With PBEsol+DMFT, we obtain for CrKTeO₆ (P312) (5 GPa) a largest lasting moment of a d shell in the paramagnet of 0.998 μB, a largest instantaneous moment of a d shell of 1.833 μB and a mass enhancement of the quasiparticles of 3.111.
Calculations on the Ti-Pt compound TiPt₇ (P6̄m2) with PBEsol+DMFT yield a largest lasting moment of a d shell in the paramagnet of 0.086 μB, a largest instantaneous moment of a d shell of 1.555 μB and a mass enhancement of the quasiparticles of 1.009.
Calculations on the Fe-Co-In compound FeCo₄In₅ (P4/mmm) (+0.8% strain applied along the [110] axis) with PBEsol+DMFT yield a largest lasting moment of a d shell in the paramagnet of 1.763 μB, a largest instantaneous moment of a d shell of 2.260 μB and a mass enhancement of the quasiparticles of 2.689.
With PBEsol+DMFT, we obtain for the barium lanthanum manganese oxide BaLaMnO₄ (I4mm) a largest lasting moment of a d shell in the paramagnet of 3.879 μB and a largest instantaneous moment of a d shell of 3.978 μB.
Calculations on the Mn-Fe-Ir compound Mn₃FeIr₁₂ (Im3̄m) with PBEsol+DMFT yield a largest lasting moment of a d shell in the paramagnet of 1.467 μB, a largest instantaneous moment of a d shell of 2.504 μB and a mass enhancement of the quasiparticles of 1.942.
With PBEsol+DMFT, we obtain for the Nb-Ir-Ag-Al compound NbIrAgAl (P4₂/mmc) a largest lasting moment of a d shell in the paramagnet of 0.155 μB, a largest instantaneous moment of a d shell of 1.721 μB and a mass enhancement of the quasiparticles of 1.089.
With PBEsol+DMFT, we obtain for the chromium iron sulfide CrFe₃S₆ (R3̄) a largest lasting moment of a d shell in the paramagnet of 1.662 μB and a largest instantaneous moment of a d shell of 2.411 μB.
Calculations on the Pd-In-Sn compound Pd₃InSn₂ (P4mm) with PBEsol+DMFT yield a largest lasting moment of a d shell in the paramagnet of 0.000 μB, a largest instantaneous moment of a d shell of 0.691 μB and a mass enhancement of the quasiparticles of 1.004.
Calculations on CrBrI2 (Cmcm) with PBEsol+DMFT (remark: not the ground state) yield a largest lasting moment of a d shell in the paramagnet of 3.259 μB and a largest instantaneous moment of a d shell of 3.447 μB.
Calculations on the Ir-Rh compound IrRh₇ (Fm3̄m) with PBEsol+DMFT yield a largest lasting moment of a d shell in the paramagnet of 0.131 μB, a largest instantaneous moment of a d shell of 1.315 μB and a mass enhancement of the quasiparticles of 1.190.
Calculations on the Ru-Pt compound RuPt₃ (Pm3̄m) with PBEsol+DMFT yield a largest lasting moment of a d shell in the paramagnet of 0.396 μB, a largest instantaneous moment of a d shell of 1.655 μB and a mass enhancement of the quasiparticles of 1.148.
Calculations on the Hf-Mn-Ga compound Hf₂Mn₃Ga (R3̄m) (20 GPa) with PBEsol+DMFT yield a largest lasting moment of a d shell in the paramagnet of 0.468 μB, a largest instantaneous moment of a d shell of 2.017 μB and a mass enhancement of the quasiparticles of 1.456.